## Mn5OF11 in P1
hybrid DFT (HSE06) results
calculated direct gap Eg^dir: 1.61 eV